{"compound": "Ge3Sn", "space_group": "P3m1", "method": "GFN1-xTB (tight binding)", "V/N [Å³ per atom]": 26.1}